Computed values

- gaseous SiH2(OMe), name: dihydrido(methoxo)silicon: binary-encounter-Bethe (BEB) theory on Hartree-Fock orbitals with an ωB97M-V threshold (remark: not checked against measurements) total electron ionization cross section at 50 eV 7.62 Å², total electron ionization cross section at 70 eV 8.07 Å², total electron ionization cross section at 100 eV 7.85 Å², total electron ionization cross section at 200 eV 6.22 Å², total electron ionization cross section at 500 eV 3.64 Å², total electron ionization cross section at 1000 eV 2.21 Å²